Calculated properties

According to GGA-PBEsol, Li₂SrCaSb₂ in P-3m1 has a K0 of 38 GPa.
According to GGA-PBEsol, Na₂Al₂STeSe₂ in C2 has a K0 of 29 GPa.
At the PET-OMat-S (machine-learned potential) level, Ta₂GeB in P6₃/mmc shows a K0 of 186 GPa.
According to GGA-PBEsol, lutetium stannate in C2/m has a K0 of 117 GPa.
At the GGA-PBEsol level, AlInGa4P4Sb2 in P1 (remark: doubtful: it relaxed to a cell whose proportions differ from the given one's by over 8%) shows a K0 of 69 GPa.
At the r²SCAN level, Cs₂Te₅ in C2/m shows a K0 of 14 GPa.
According to GGA-PBEsol, K₂GaF₅ in P4/mmm has a K0 of 26 GPa.
At the rVV10 level, WMo₂S₅Se in P3m1 shows a K0 of 57 GPa.
According to GGA-PBEsol, WRuCoPt in Pmmm has a K0 of 314 GPa.
According to PET-OMat-S (machine-learned potential), GaIn₆P₂As₅ in R3m has a K0 of 52 GPa.
At the GGA-PBEsol level, MnFeCo₂Ni₈ in Fmm2 shows a K0 of 212 GPa.
At the GGA-PBEsol level, FrTlIBr in P2/m shows a K0 of 15 GPa.
According to SevenNet-l3i5 (machine-learned potential), Ca2AsF in Pmmn has a K0 of 48 GPa.
At the GGA-PBEsol level, CdZn₅S₃Te₃ in P3m1 shows a K0 of 56 GPa.
According to GGA-PBEsol, BaNi₂Ge₂O₇ in I4/mmm (remark: not the ground state) has a K0 of 174 GPa.
At the GGA-PBEsol level, Cu₄Zn₂Si₂Se₅S₃ in P1 shows a K0 of 79 GPa.
At the MACE-MPA-0 (machine-learned potential) level, CoPd₇ in I4/mmm shows a K0 of 153 GPa.
At the GGA-PBEsol level, Fr₂MnI₄Cl₂ in I4/mmm shows a K0 of 12 GPa.
According to PET-OMat-S (machine-learned potential), Ag₂SiSe₂Te in Cmc2₁ has a K0 of 43 GPa.
According to GGA-PBEsol, Ta₃CuZn₂ in P4/mmm has a K0 of 182 GPa.
At the optB88-vdW level, Ba₂Al₂Se₅ in P-3m1 shows a K0 of 40 GPa.
At the GGA-PBEsol level, Ag2LiGaF6 in Fm-3m shows a K0 of 72 GPa.
At the GGA-PBEsol level, CsAgMgTe₂ in I-4m2 shows a K0 of 23 GPa.
At the MACE-MPA-0 (machine-learned potential) level, Ca₂NbO₃ in C2/m shows a K0 of 154 GPa.
At the MACE-MPA-0 (machine-learned potential) level, Mg₃RuGa₃Ge₂ in P-62m shows a K0 of 63 GPa.
At the MACE-MPA-0 (machine-learned potential) level, ZnAl₄P₄S in R3m shows a K0 of 88 GPa.
At the PET-OMat-S (machine-learned potential) level, LaTi₂InC in P4/mmm shows a K0 of 95 GPa.
At the GGA-PBEsol level, Mg₃Hf₂ in R-3m shows a K0 of 60 GPa.
At the SevenNet-l3i5 (machine-learned potential) level, Li2CdSiSeTe3 in Cm shows a K0 of 27 GPa.
At the GGA-PBEsol level, Sr2CaSnTe4 in P2/m shows a K0 of 39 GPa.
According to PET-MAD-S 1.6 (machine-learned potential), ScW2Si2 in P4/mbm has a K0 of 197 GPa.
According to GGA-PBEsol, Zr₂AuGa in P4/mmm has a K0 of 130 GPa.